Computed values

Ba7Bi(O2)8 [P1] was studied in PBE0, where its largest atomic magnetic moment equals 0.13 μ_B and its saturation magnetization equals 0.00 T.

Within HSE06, Sb(BF₄)F₄ [P2₁/c] is found to have a computed E_gap of 6.81 eV.

Mo3Mn3C [Fd-3m] was studied in r2SCAN, where its volume per atom equals 12.9 Å³ per atom.

A dilute Cu solute in Co13Ga3 [Amm2] was studied in r2SCAN, where its dilute heat of solution of Cu equals 0.17 eV, its enthalpy of solution of Cu at saturation equals 0.17 eV, its volume change per Cu solute atom equals -2.3 Å^3 and its heat of solution at saturation minus that from the element equals 0.00 eV.

Within r2SCAN, Cr₃MnGa₂ [P4/mmm] is found to have a modulus of rigidity (G) of 57 GPa and a tensile modulus of 139 GPa.

Within r2SCAN+rVV10, the (001) surface of Ba3PbTe4 [Pmmm] is found to have a surface energy per unit area of 0.47 J/m^2.

Within r2SCAN, Co₂RuPb₃ [Pmma] is found to have a computed E_gap of 0.00 eV.

ordered Ba₀.₈₇₅Ca₀.₁₂₅GeO₃ [P1] was studied in HSE06, where its volume per atom equals 16.8 Å³ per atom.

Er₂AsBr₂ [P3̄m1] was studied in r2SCAN+rVV10 (remark: 4f levels left out), where its computed E_gap equals 0.00 eV.

Within r2SCAN, ZnBe3Te4 [P-43m] is found to have a K_0 of 57 GPa.

Within r2SCAN+rVV10, defect chalcopyrite CdIn₂Te₄ [I4̄] is found to have a formation energy of -0.47 eV atom⁻¹.

Within learned potential, on a structure that it relaxed and DFT didn't, a (101̄1)-oriented surface of Ir₃Se₈ [R3̄] (slab: large) is found to have a MLIP adsorption energy of O (MLIP-relaxed structure, no DFT relaxation) of 1.92 eV.

Within HSE06 (on a learned potential's structures, which DFT didn't relax again where its forces were small, with any size correction from that potential's own relaxations, and in HSE06's lattice), TiV₂O₆ [Cm] is found to have a lowest barrier to long-range interstitial Cu migration with the HSE06 hybrid functional of 0.421 eV.

Within r2SCAN, β-NaFeO2-type ZnGeN₂ is found to have a ρ of 6.05 g cm⁻³, a formation energy ΔE_cp relative to the most competing phases of -231 meV/atom and an energy of cohesion of 4.04 eV atom⁻¹.

A (411)-oriented surface of Co₅Pt₄ [I4/mmm] was studied in r2SCAN, where its workfunction equals 4.90 eV.

Within r2SCAN, a (022̄1)-oriented surface of PtAgBi₂ [P3̄m1] is found to have a surface energy per unit area of 0.63 J/m^2.